formula & symmetry & theory & energy of mixing from CdBe2S3 and CdBe2Se3 in the Cc structure [meV/atom] \\
\hline
CdBe2SeS2 & Cc & DFT-r2SCAN & 17.52 \\